According to LDA, the Ti₅Sb (0 1 0) surface (Cmmm) (19.5-Å-thick slab) has a near-Fermi-level density of states (DOS, window half-width ≈ 0.2 eV) of 1.519 states/eV per atom.